DFT results

At the r2SCAN level, tetragonal Nb5W2 in I4/mmm shows a D(EF) of 0.97 per eV per atom. At the r2SCAN level, rhombohedral La6CoIn2C in R-3 shows a D(EF) of 0.71 per eV per atom.